crystal & space group & functional & E_form [eV/atom] \\
\hline
Rb3I2Br & P-3m1 & r²SCAN+rVV10 & -1.80 \\
monoclinic AuCu₂Ca₈ & Cm, No. 8 & r2SCAN & -0.13 \\
SrGa2Al2 & I4/mmm & r2SCAN & -0.43 \\
tetragonal Zn₄Au₄Mg₅ & I4/m, No. 87 & r2SCAN & -0.39 \\